Calculated properties

According to r2SCAN+rVV10, orthorhombic Pr3KC2Te3 [No. 20] has a ρ of 5.43 g/cc, a decomposition energy (negative if stable) of 112 meV per atom and a D(EF) of 0.27 per eV per atom.
According to r2SCAN, trigonal Ti2LiN3 [No. 164] has a ρ of 4.17 g/cc and a cohesion energy of 5.82 eV/atom.
At the r2SCAN level, rhombohedral BiSm2Sb [No. 166] shows a ρ of 8.10 g/cc, a decomposition energy (negative if stable) of 0 meV per atom and a D(EF) of 0.12 per eV per atom.
According to r2SCAN, orthorhombic CsC2As [No. 63] has a ρ of 4.01 g/cc, a decomposition energy (negative if stable) of 30 meV per atom, a cohesion energy of 4.97 eV/atom and a D(EF) of 0.29 per eV per atom.
At the PBEsol level, orthorhombic Bi2Ca5SrBaSiO6 [No. 63] shows a ρ of 4.86 g/cc and a decomposition energy (negative if stable) of 28 meV per atom.
At the r2SCAN level, rhombohedral Hf6NiTe8 [No. 148] shows a ρ of 7.32 g/cc, a decomposition energy (negative if stable) of 114 meV per atom and a cohesion energy of 4.83 eV/atom.
According to r2SCAN+rVV10, monoclinic ordered MgBeTe1.5Se0.5 [No. 5] has a ρ of 4.26 g/cc, a decomposition energy (negative if stable) of 59 meV per atom and a cohesion energy of 3.51 eV/atom.
In the lab, Bi2Se3 (hexagonal, R-3m) shows a density of 7.5 g/cm³ (298 K). At the optB88-vdW level, orthorhombic bismuth selenide shows a ρ of 7.47 g/cc and a decomposition energy (negative if stable) of 23 meV per atom.
According to PBEsol, ZrZn2Al [P4/mmm] has a ρ of 6.38 g/cc and a D(EF) of 0.33 per eV per atom.
Experimentally, NiLa2O4 (Fmmm) has a density of 7.02 g/cm³ (powder, 298 K, from literature cell parameters, X-ray density). According to r2SCAN, LTT NiLa2O4 has a ρ of 7.01 g/cc, a decomposition energy (negative if stable) of -5 meV per atom and a cohesion energy of 6.38 eV/atom.
Experiment gives ZrTe2 (P-3m1) a density of 6.38 g/cm³. According to r2SCAN+D4, 1T-zirconium ditelluride has a ρ of 6.08 g/cc, a decomposition energy (negative if stable) of -78 meV per atom and a D(EF) of 0.17 per eV per atom.
At the r2SCAN+rVV10 level, BaLa2ZnSe4S [I4/mcm] shows a ρ of 5.79 g/cc, a decomposition energy (negative if stable) of 15 meV per atom and a cohesion energy of 4.97 eV/atom.
According to r2SCAN+U, triclinic Mn7Ag8LaF48 [No. 1] has a ρ of 4.52 g/cc and a decomposition energy (negative if stable) of 33 meV per atom.
According to r2SCAN, Cd2Si3Se8 [P-4] has a ρ of 4.44 g/cc, a decomposition energy (negative if stable) of 27 meV per atom and a cohesion energy of 3.37 eV/atom.
At the r2SCAN level, CaMg3Se4 [P-3m1] shows a ρ of 4.08 g/cc, a decomposition energy (negative if stable) of 51 meV per atom and a cohesion energy of 3.81 eV/atom.
According to r2SCAN, trigonal Mg2RaSb2 [No. 164] has a ρ of 5.08 g/cc, a decomposition energy (negative if stable) of -108 meV per atom and a cohesion energy of 2.91 eV/atom.
At the r2SCAN level, monoclinic Ni2Zr3Sc3 [No. 8] shows a ρ of 5.44 g/cc, a decomposition energy (negative if stable) of 50 meV per atom, a cohesion energy of 5.03 eV/atom and a D(EF) of 1.11 per eV per atom.
According to PBEsol, hexagonal CoZrSi [No. 189] has a ρ of 6.88 g/cc and a D(EF) of 0.83 per eV per atom.
At the r2SCAN level, rhombohedral Zr2ScRbO2N2 [No. 160] shows a ρ of 5.78 g/cc, a decomposition energy (negative if stable) of 79 meV per atom, a cohesion energy of 6.32 eV/atom and a D(EF) of 0.17 per eV per atom.
According to r2SCAN, Th2Co14B [P42/mnm] has a ρ of 9.94 g/cc, a decomposition energy (negative if stable) of 3 meV per atom, a cohesion energy of 5.07 eV/atom and a D(EF) of 0.69 per eV per atom.
At the r2SCAN level, rhombohedral SnTa2Hf5C6Sb [No. 160] shows a ρ of 11.52 g/cc, a decomposition energy (negative if stable) of 53 meV per atom, a cohesion energy of 7.44 eV/atom and a D(EF) of 0.30 per eV per atom.
At the r2SCAN+rVV10 level, orthorhombic Ni3Na2Ge5 [No. 72] shows a ρ of 6.13 g/cc, a decomposition energy (negative if stable) of 72 meV per atom, a cohesion energy of 3.91 eV/atom and a D(EF) of 0.36 per eV per atom.
At the r2SCAN level, tetragonal CaKAs [No. 129] shows a ρ of 2.56 g/cc, a decomposition energy (negative if stable) of -70 meV per atom and a cohesion energy of 2.97 eV/atom.
According to r2SCAN, trigonal TiMn2Sr3O9 [No. 164] has a ρ of 5.58 g/cc, a decomposition energy (negative if stable) of 10 meV per atom and a cohesion energy of 5.71 eV/atom.